compound & space group & system & functional & remark & result & expt. \\
\hline
diamond cubic Si & Fd-3m & Mg on Si's site, charge +1, spin 3/2, about Td symmetry, nucleus: Si with 3 Si at 2.33 Å and 1 Mg at 2.59 Å, 2.59 Å from the atom with the most spin, mean of 4 alike & DD-PBE0 on HSE06 geometries & - & spin-up minus spin-down electron count in the atom's Voronoi cell 0.279 electrons & - \\
(001)-oriented TiO$_2$/ZrO$_2$ superlattice in the rutile structure & - & 3 and 1 cation planes in turn, stress-free, space group Imma, the ideal rutile cell's axes a ≤ b, single domain at 0 K and fixed strain & DFT-PBEsol & the same calculation in r2SCAN+rVV10 missed its lab check; undoped rutile TiO2 comes out much too soft & mean out-of-plane relative permittivity over a field sweep of ±1 MV cm⁻¹ 212; induced polarization perpendicular to the layers at E = 1 MV/cm 18.67 μC cm⁻²; energy-storage density W at E = 1 MV/cm (E ⊥ layers) 7.88 J/cm³ & - \\
a (101) superlattice of rutile TiO2 and SiO2 & - & 2 and 1 cation planes in turn, stress-free, space group P21/c, the ideal rutile cell's axes, single domain at 0 K and fixed strain & DFT-PBEsol & the same calculation in r2SCAN+rVV10 missed its lab check; undoped rutile TiO2 comes out much too soft & mean out-of-plane relative permittivity over a field sweep of ±1 MV cm⁻¹ 39.3; induced polarization perpendicular to the layers at E = 1 MV/cm 3.39 μC cm⁻²; energy-storage density W at E = 1 MV/cm (E ⊥ layers) 1.69 J/cm³ & - \\
Pca2_1 ZrO$_2$ (001) slab in vacuum (6 cation layers) & - & polar axis c, with 2 × (OH⁻ added on the positive face and H⁺ added on the negative face) per 27 Å² cell, faces named by its polarization as cut & r2SCAN+rVV10 & not checked against measurements; the film left that phase as it relaxed, and what it became depends on the search & mean cation Bader charge Q$_B$ in cation layer 1 from the positively polarised surface 2.65 e; mean cation Bader charge Q$_B$ in cation layer 2 from the positively polarised surface 2.67 e; mean cation Bader charge Q$_B$ in cation layer 3 from the positively polarised surface 2.67 e; mean cation Bader charge Q$_B$ in cation layer 4 from the positively polarised surface 2.67 e; mean cation Bader charge Q$_B$ in cation layer 5 from the positively polarised surface 2.67 e; mean cation Bader charge Q$_B$ in cation layer 6 from the positively polarised surface 2.65 e & - \\
NbSi$_2$ & No. 181 & (10-10) face, outer planes as cut: Nb2/Si/Si2/Nb at depths of 0.0/0.8/1.4/2.1 Å & rev-vdW-DF2 & not checked against measurements & work function 3.90 eV & NbSi2 (P6222): work function 4.2 eV \\
am-Al$_2$O$_3$ with 7.2 F per nm² of surface & - & reaction Al* + 3 F* + 2 CO(g) → Al vacancy + AlF3(CO)2(g) at a top Al atom (originally bonded to 2 O and 2 F), 1.11 nm² cell & HSE06-D3(BJ)//r2SCAN+rVV10 & not checked against measurements; one patch of a glass that a learned potential made; the surface is metastable, as it has a lower form & ΔE$_{overall}$ per atom removed 2.14 eV & - \\
the reaction AlBr* → Al* + Br* on Mo(110) & - & - & rev-vdW-DF2 & an earlier saddle may be higher; the saddle is mainly another motion than the bond's breaking & d$_{TS}$(Al-Br), breaking bond 2.85 Å; absolute value of the transition-state imaginary frequency, frozen slab 35 cm^-1; transition-state net Bader charge of the adsorbate -0.03 e; E$_{ZPE}$(TS) − E$_{ZPE}$(IS) -0.01 eV & - \\
amorphous indium gallium zinc oxide with an atomic ratio of In:Ga:Zn = 5:1:6 & - & In atom (bonded to 5 O; 3.96 Å from the defect) at interstitial H (charge +1; as a hydroxyl; nearest metals In at 2.5 Å, In at 2.7 Å, In at 2.7 Å, Zn at 2.8 Å and Zn at 3.0 Å) & LAK on r2SCAN geometries & such values missed their lab check, which had only other elements; a learned potential made the glass & C_Q (e²qQ/h) of ¹¹⁵In 154 MHz & - \\